1. silicon dioxide [R-3c], compare: structure: LDA against the same structure relaxed again energy in LDA above the lower structure in its try's report 22 meV per atom